As2CaZn2 (space group P-3m1), Al_Zn defect
functional: DD-RSH-CAM
transition level ε(1+/0) measured from the VBM: 1.36 eV
transition level ε(1+/0) measured down from the CBM: 0.00 eV

AlGePd5 (112) surface (space group P4/mmm), 2 Pd termination above PdAlGe
functional: r2SCAN
tensile surface stress τ averaged over in-plane directions: 1.3 N/m

Th2O(PO4)2 (space group Cmce), F on O's site, site 4a at 0 0 0
functional: r2SCAN with HSE06 band edges
remark: further charges may be stable
transition level ε(1+/0) measured from the VBM: 5.68 eV
transition level ε(1+/0) measured down from the CBM: 1.27 eV

1T-S2Zr (0001) surface, S termination above Zr
functional: r2SCAN+rVV10
outward relaxation of surface S atoms relative to the slab center: 0.01 angstrom

ScAl2F9 (space group P-3m1), (0001) surface, ending in half a plane of F over Al, from the bulk band edges
functional: HSE06
E_vac − E_CBM: 3.54 eV

Ge3Pt2 (space group Pnma), neutral V_Pt defect, 4c position, (x, y, z) = (0.01, 0.25, 0.2), platinum-rich environment
functional: r2SCAN
formation energy E_f: 2.35 eV

beta-Ga2O3 (space group C2/m), N on O's site next to a vacancy of Ga
functional: r2SCAN
remark: N_O–v_Ga(-4) may not be converged; N_O–v_Ga can rearrange into a lower defect; v_Ga can rearrange into a lower defect
E_bind (positive = bound) for (N_O-V_Ga)⁴⁻ formed from N_O¹⁻ + V_Ga³⁻: -1.20 eV

Au2O10Se3 (space group Cmc21), F_O defect, 4a position with (x, y, z) = (0, 0.29, 0.81)
functional: HSE06
transition level ε(1+/0) measured from the VBM: 2.25 eV
transition level ε(1+/0) measured down from the CBM: 0.41 eV
transition level ε(0/1−) measured from the VBM: 2.58 eV
transition level ε(0/1−) measured down from the CBM: 0.09 eV